DFT results

HfIrGe₂ (P4/nmm, No. 129) was studied in HSE, where its bulk modulus B0 equals 148 GPa.
Within r2SCAN+rVV10, Ca₂Ge₄AsP₃ (Pm, No. 6) is found to have a bulk modulus B0 of 60 GPa.
RhCo₃Al₄ (P4/mmm, No. 123) was studied in PET-OMat-S (machine-learned potential), where its bulk modulus B0 equals 178 GPa.
Within PET-MAD-S 1.6 (machine-learned potential), YScCTe (P3̄m1, No. 164) is found to have a bulk modulus B0 of 90 GPa.
KNa₂Au₃BiSb (R3m, No. 160) was studied in GGA-PBEsol, where its bulk modulus B0 equals 29 GPa.
Within SG4, InAlPSb (P4̄m2, No. 115) is found to have a bulk modulus B0 of 61 GPa.
InGa₃P₂Sb₂ (Amm2, No. 38) was studied in HSE, where its bulk modulus B0 equals 63 GPa.
TiMoSiC3 (P3m1) was studied in PET-OMat-S (machine-learned potential), where its bulk modulus B0 equals 186 GPa.
Rb₂SrSe₂O₈ (R3̄m, No. 166) was studied in GGA-PBEsol, where its bulk modulus B0 equals 38 GPa.
Within r²SCAN, Ru₂CuAl (P4/mmm, No. 123) is found to have a bulk modulus B0 of 231 GPa.
RbAg₃Mg₄Sb₄ (I4mm, No. 107) was studied in PET-OMAD-S (machine-learned potential), where its bulk modulus B0 equals 19 GPa.
Within GGA-PBEsol, In₃GaAs₃Sb (R3m, No. 160) is found to have a bulk modulus B0 of 55 GPa.
LaWO₄ (Cmmm, No. 65) was studied in MACE-MPA-0 (machine-learned potential), where its bulk modulus B0 equals 148 GPa.
Within GGA-PBEsol, Sc₄S₃O₃ (C2, No. 5) is found to have a bulk modulus B0 of 99 GPa.
VGeBi (I4mm, No. 107) was studied in N12, where its bulk modulus B0 equals 90 GPa.
Within PET-OMAD-S (machine-learned potential), W₄NbC₅ (Amm2, No. 38) is found to have a bulk modulus B0 of 342 GPa.